{"compound": "clean Si(001)-2×1 with its outermost two layers replaced by Ge", "system": "reaction PH3(g) → PH2* + H* (dissociative adsorption) at the two atoms of one dimer (bare Ge and bare Ge), A = 2.36 nm² per surface cell", "method": "r²SCAN+rVV10", "transition-state interatomic distance of the P–Ge bond made in the reaction [angstrom]": 2.35, "transition-state interatomic distance of the H–Ge bond made in the reaction [angstrom]": 1.92, "d(P–H) at the TS (bond cleaved) [angstrom]": 1.66, "lower bound on the imaginary mode frequency at the first-order saddle point [cm-1]": 903}
{"compound": "bare Ge(100), with buckled dimers (p(2×2))", "system": "reaction PH3 → PH2* + H*, 1.28 nm² cell", "method": "r²SCAN+rVV10", "d_TS(P–Ge) of the bond formed in the reaction [angstrom]": 2.35, "d_TS(H–Ge) of the bond formed in the reaction [angstrom]": 1.81, "d_TS(P–H) of the bond cleaved in the reaction [angstrom]": 1.80, "minimum possible magnitude of the transition state's imaginary frequency [cm-1]": 881, "ZPE(TS) − ZPE(separated reactants) [eV]": -0.05}